Computed values

| crystal | space group | case | theory | remark | cell spin magnetic moment [Bohr magnetons] | largest atomic spin magnetic moment [Bohr magnetons] |
|---|---|---|---|---|---|---|
| zinc-blende aluminium nitride | - | Ge incorporated on the Al sublattice (Ge_{Al}), 1-in-27 replacement | PBE+D3 | doubtful | 0.405 | 0.011 |
| trigonal HfAsI | P3m1, #156 | neutral I monovacancy (V_{I}), (0001) biaxial strain ε = -1% (indexed on the ordered crystal's axes), 27 atoms per cell | PBE+D3(BJ) | doubtful | 0.497 | 0.051 |
| BaTe2O6 | P21/m | K substituting for Ba, 1 in 4 | r²SCAN | - | 1 | 0.149 |
| cubic zinc hafnium fluoride ZnHfF6 | Fm-3m, #225 | Cr incorporated on the Zn sublattice (Cr_{Zn}), 1-in-4 replacement | GGA-PBE | - | 4 | 3.495 |
| rhombohedral Si2C3 | R-3m, #166 | B incorporated on the C sublattice (B_{C}) (next to 4 Si), 16.7% B doping | GGA-PBEsol | doubtful | 0.201 | 0.070 |
| monoclinic gallium aluminum nitride GaAl5N6 | Cm, #8 | C incorporated on the N sublattice (C_{N}) (site 6 of 6), 8.33% C doping | LDA | doubtful: the moment doesn't fit the electron count, so bands are partly filled on this k-mesh | 0.783 | 0.428 |
| rhombohedral ordered In0.5Ga0.5AlO3 | R3, #146 | Sn incorporated on the Ga sublattice (Sn_{Ga}), 1-in-4 replacement | r²SCAN | doubtful | 0.481 | 0.150 |
| GeSi5N8 | Pm | C substituting for N (site 2 of 8), 6.25% C | GGA-PBEsol | - | 1 | 0.371 |
| cubic mercury manganese oxide HgMnO3 | Pm-3m, #221 | neutral Hg-on-Mn antisite (Hg_{Mn}), periodic cell with 40 atoms | HSE | - | 21.03 | 2.558 |
| tetragonal barium metatitanate | - | neutral O monovacancy (V_{O}) (next to 1 Ti), periodic cell with 30 atoms | GGA-PBE | doubtful: the moment doesn't fit the electron count, so bands are partly filled on this k-mesh | 1.788 | 0.330 |
| rhombohedral ordered Ga0.6Al0.4P0.2As0.8 | R3m, #160 | S incorporated on the As sublattice (S_{As}) (site 4 of 4), 25% S doping | r2SCAN+D4 | doubtful | 0.079 | 0.029 |
| trigonal gallium aluminum arsenide Ga2AlAs3 | P3m1, #156 | neutral As monovacancy (V_{As}) (next to 1 Al and 3 Ga), periodic cell with 24 atoms | SCAN | doubtful | 0.301 | 0.028 |
| BaZrO3 | Cmmm | N substituting for O (site 2 of 2), under +0.8% of biaxial strain in the (110) plane, 8.33% N | GGA-PBEsol | - | 1 | 0.616 |
| trigonal ordered GaSe0.5S0.5 | P3m1, #156 | Zn incorporated on the Ga sublattice (Zn_{Ga}) (site 4 of 8), 12.5% Zn doping | LDA | doubtful | 0.153 | 0.048 |
| NaMnO2 | P2/c | Co substituting for Mn, 1 in 8 | GGA-PBE | - | 2 | 3.052 |
| α-calcium pentafluoroaluminate | - | neutral Al monovacancy (V_{Al}), periodic cell with 28 atoms | optB88-vdW | - | 3 | 0.647 |